formula; space group; functional; elastic constant C33 [GPa]; elastic constant C44 [GPa]; Poisson's ratio (Hill average); longitudinal speed of sound in a polycrystal [km/s]; transverse speed of sound in a polycrystal [km/s]; elastic Debye temperature [K]
Cs2AlF5 (dicesium pentafluoroaluminate); P4/mmm; DFT-r2SCAN; 84.62; 19.53; 0.257; 3.672; 2.099; 252.6